Calculated properties

| Compound | Symmetry | System | Method | Result |
|---|---|---|---|---|
| Cr2Se3 | P-31c, #163 | +1% biaxial strain in the (0001) plane | PET-OMat-S (machine-learned potential) | E(ε) − E(0) 1.448 meV atom⁻¹; average in-plane normal stress (+ tensile, − compressive) 1.144 GPa |
| Sr6AsP2At3 | C2/m, #12 | +1% uniaxial strain along [100] | PBEsol | E(ε) − E(0) 0.502 meV atom⁻¹; uniaxial tensile stress (negative in compression) 0.486 GPa |
| cubic antiperovskite Ca3SnO | - | +0.75% uniaxial strain along [111] | r²SCAN-L | E(ε) − E(0) 0.369 meV atom⁻¹; uniaxial tensile stress (negative in compression) 0.952 GPa |
| Hg3Zn3Se4Te2 | P3m1, #156 | -4.5% uniaxial strain along [0001], other dimensions held | PBEsol | E(ε) − E(0) 16.97 meV atom⁻¹; uniaxial tensile stress (negative in compression) -4.343 GPa |